Task: estimate the mBEEF result for the neutral point defect Va_Cd (site 2 of 3) in Ga2Cd3GeO8 (space group Cm, monoclinic) (supercell of 28 atoms).
Answer: M_tot per cell 2 μB and largest local spin magnetic moment μ_spin 0.632 μB

Task: estimate the PET-OMat-S (machine-learned potential) result for Hf8Co4CuRh3 (space group I4/mmm).
Answer: G_VRH 37.44 GPa, Hill-averaged Young's modulus 103.9 GPa, maximum zone-centre vibrational frequency of the computational cell 170.4 1/cm, excess enthalpy over a mechanical mixture of P4/mmm Hf2CoRh and P4/mmm Hf2CoCu 1.894 meV per atom, ν_VRH 0.387 and polycrystalline longitudinal sound velocity 3.989 km/s